Simulation summary

| compound | system | theory | remark | result |
|---|---|---|---|---|
| amorphous 5:1:3 indium-gallium-zinc oxide | Ga atom (bonded to 4 O; 3.47 Å from the defect) at interstitial H (charge +1; as a hydroxyl; nearest metals Ga at 2.4 Å, Zn at 2.5 Å, Zn at 2.6 Å, Zn at 3.1 Å and Ga at 3.2 Å) | HSE06 on r²SCAN geometries | such values missed their lab check; a learned potential made the glass; includes a lasting rearrangement of the glass | ⁷¹Ga quadrupolar coupling constant C_Q 19.9 MHz |
| non-crystalline InGaZnO4 formed by cooling at 3 kelvin per picosecond | Ga atom (bonded to 4 O; 3.09 Å from the defect) at an O vacancy holding one H (charge +1; as H on metal; the missing O was bonded to 3 In and 1 Zn; nearest metals Zn at 2.0 Å, In at 2.0 Å, In at 2.7 Å, In at 3.1 Å and Ga at 3.3 Å) | DFT-r2SCAN | such values missed their lab check; a learned potential made the glass | ⁷¹Ga quadrupolar coupling constant C_Q 7.4 MHz; electric field gradient asymmetry parameter 0.88 |
| amorphous In-Ga-Zn oxide (In:Ga:Zn = 1:3:2) | Ga atom (bonded to 4 O; 3.98 Å from the defect) at an O vacancy holding one H (charge +1; as H on metal; the missing O was bonded to 1 Ga and 3 Zn; nearest metals Ga at 1.7 Å, Zn at 2.1 Å, Zn at 2.1 Å, Zn at 2.3 Å and Ga at 3.0 Å) | DFT-r2SCAN | such values missed their lab check; a learned potential made the glass | ⁷¹Ga quadrupolar coupling constant C_Q 6.7 MHz; electric field gradient asymmetry parameter 0.74 |
| amorphous 1:2:1 indium-gallium-zinc oxide | Ga atom (bonded to 4 O; 2.38 Å from the defect) at an O vacancy (charge 0; the missing O was bonded to 3 Ga; nearest metals Ga at 1.6 Å, Ga at 1.6 Å, Ga at 2.4 Å, Ga at 3.2 Å and Zn at 3.4 Å) | LAK on r²SCAN geometries | such values missed their lab check; a learned potential made the glass | ⁷¹Ga quadrupolar coupling constant C_Q 21.3 MHz |
| amorphous 1:3:6 indium-gallium-zinc oxide | Ga atom (bonded to 4 O at 1.84 to 1.89 Å), pristine structure from quench run 4 | HSE06 on r²SCAN geometries | such values missed their lab check; a learned potential made the glass | ⁷¹Ga quadrupolar coupling constant C_Q -8.2 MHz |
| amorphous 4:2:3 indium-gallium-zinc oxide | Ga atom (bonded to 5 O at 1.83 to 2.08 Å), pristine structure from quench run 6 | r²SCAN with semicore states | such values missed their lab check; a learned potential made the glass | ⁷¹Ga quadrupolar coupling constant C_Q -14.7 MHz |
| amorphous indium gallium oxide with an atomic In:Ga ratio of 1:2 | Ga atom (bonded to 4 O; 3.34 Å from the defect) at interstitial H (charge +1; as a hydroxyl; nearest metals Ga at 2.5 Å, Ga at 2.5 Å, Ga at 2.7 Å, Ga at 3.3 Å and Ga at 3.5 Å) | LAK on r²SCAN geometries | such values missed their lab check; a learned potential made the glass | ⁷¹Ga quadrupolar coupling constant C_Q 29.1 MHz |
| amorphous 1:4:1 indium-gallium-zinc oxide | Ga atom (bonded to 4 O; 2.79 Å from the defect) at an O vacancy holding two H (charge +2; as one H on metal and a hydroxyl; the missing O was bonded to 1 In and 2 Ga; nearest metals Ga at 1.6 Å, Ga at 2.0 Å, In at 2.6 Å, Ga at 3.2 Å and Ga at 3.3 Å) | DFT-r2SCAN | such values missed their lab check; a learned potential made the glass | ⁷¹Ga quadrupolar coupling constant C_Q 17.6 MHz; electric field gradient asymmetry parameter 0.81 |
| amorphous gallium zinc oxide with an atomic Ga:Zn ratio of 2:1 | Ga atom (bonded to 4 O at 1.83 to 1.95 Å), pristine structure from quench run 1 | DFT-r2SCAN | such values missed their lab check; a learned potential made the glass; the sign means little, as η is near 1 | ⁷¹Ga quadrupolar coupling constant C_Q 20.2 MHz; electric field gradient asymmetry parameter 0.97 |
| amorphous In-Ga-Zn oxide (In:Ga:Zn = 4:1:1) | Ga atom (bonded to 6 O at 1.91 to 2.13 Å), defect-free, quenched sample 4 | LAK on r²SCAN geometries | such values missed their lab check; a learned potential made the glass | ⁷¹Ga quadrupolar coupling constant C_Q 11.2 MHz |
| Ga2O3 (amorphous) | Ga atom (bonded to 5 O; 3.77 Å from the defect) at interstitial H (charge -1; as a hydroxyl; nearest metals Ga at 2.0 Å, Ga at 2.5 Å, Ga at 2.5 Å, Ga at 3.1 Å and Ga at 3.7 Å) | HSE06 on r²SCAN geometries | such values missed their lab check; a learned potential made the glass; metals trap two of the electrons, and in HSE06 such forms are almost never as stable as charge +1; the sign means little, as η is near 1 | ⁷¹Ga quadrupolar coupling constant C_Q -18.5 MHz |
| amorphous 3:2:1 indium-gallium-zinc oxide | Ga atom (bonded to 4 O; 3.18 Å from the defect) at interstitial H (charge -1; as a hydroxyl; nearest metals In at 2.6 Å, In at 2.7 Å, In at 2.9 Å, In at 2.9 Å and Ga at 3.2 Å) | HSE06 on r²SCAN geometries | such values missed their lab check; a learned potential made the glass; it may ionize in a larger cell; metals trap two of the electrons, and in HSE06 such forms are almost never as stable as charge +1 | ⁷¹Ga quadrupolar coupling constant C_Q 21.5 MHz |